Computed values

When WSO2 (P4/mmm) is calculated with TPSS (remark: doubtful: it includes the strain energy of another functional's geometry), the energy of mixing from WO3 and WS3 in the Pm-3m structure is 18.23 meV/atom.